ZrCoGa₅(102) surface in No. 123, ISPIN = 1; r2SCAN+rVV10; vacuum work function 4.4 eV
Ba₂ReN₃(010) surface in No. 64; r2SCAN meta-GGA; vacuum work function 2.3 eV